Calculated properties

When the point defect Fe_In in InAl3P4 (P-43m, #215) (alloy with ordered site occupancies) is calculated with DD-RSH-CAM (remark: this method missed its lab check on levels), the PL band width W(300 K) for electron capture by the 0 state is 0.25 eV.